First-principles data

DFT-PBE predicts that Ti2ZrPb3O9 (Pmm2) (ε_biax = +1% in the (001) plane) has a calculated band gap of 2.1 eV.
DFT-PBE predicts that MgSiSb2 (P4/mmm) has a density of states within about 0.2 eV of the Fermi level of 0.490 states/eV per atom.